Simulation summary

At the ωB97M-V//r²SCAN+rVV10 level, the reaction O-Zr(NEtMe)3* + NH3 → O-Zr(NH2)(NEtMe)2* + HNEtMe (co-reactant's ligand exchange; following O-H* + Zr(NEtMe)4 → O-Zr(NEtMe)3* + HNEtMe; the grafted Zr is bonded to one O and one OH of the surface) on α-cristobalite SiO2(101) surface with a single-silanol density of 4.9 nm⁻² (slab model with a 1.63 nm² lateral cell) (remark: r2SCAN+rVV10 missed its lab check on barriers; a lower path may exist) shows an activation energy from the adsorbed state of 0.54 eV, a ΔE‡ measured from the infinitely separated reactants of -0.16 eV, a barrier for the back reaction out of an intermediate of 0.31 eV and an overall activation energy, largest rise from any state to a later one, with desorption included of 1.30 eV.

According to RPBE//r²SCAN+rVV10, the etch step (*Si)SiHCl2 + HF(g) + H2O(g) → *SiH + H2O(g) + SiHCl2F(g) (HF breaking the last Si-Si back bond, with H2O as the proton's relay) on Si(111), with one H on each top Si atom (1.15 nm² cell) (remark: r2SCAN+rVV10 missed its lab check on barriers; a lower path may exist) has an activation energy from the adsorbed state of 2.35 eV, a transition-state energy minus the sum of the isolated reactant energies of 2.07 eV and a reverse activation barrier with respect to the adsorbed final state of 3.31 eV.